Calculations on the Cᵢ-Nᵢ complex in Si-I (charge -1, Cs symmetry, local vibrational mode: the 2nd highest of 6) with PBEsol at r²SCAN's lattice yield a harmonic wavenumber (64-site cell, one k-point) of 998 cm-1.

With PBEsol at r²SCAN's lattice, we obtain for interstitial N next to interstitial O in 4H-SiC (P63mc) (4H polytype, charge +1, Cs symmetry, local vibrational mode: the 2nd highest of 5 found about its light atoms) a harmonic wavenumber of 1099 cm-1.

Calculations on the band of the rock of CH3 bonded to C (mixed with the rock of CH2 bonded to C and N; the 4th highest in wavenumber of 4 such; one mode per cell) at the reacting site after the step Hf(NEtMe)4 → Hf(NEtMe)3* + NEtMe* on adsorbate-free β-Si₃N₄(0001) surface (1.5 nm² supercell) with rev-vdW-DF2 (remark: such values missed their lab check in r2SCAN+rVV10; the product may have lower forms) yield a harmonic wavenumber of 773 cm-1.

Calculations on the band of the antisymmetric Si-F stretch of F bonded to Si (one mode per cell) on amorphous SiO₂ with a surface fluorine concentration of 4.1 at./nm² (1.5 nm² supercell) with DFT-PBEsol (remark: such values missed their lab check in r2SCAN+rVV10; one small patch, and a learned potential made the glass) yield a harmonic wavenumber of 979 cm-1.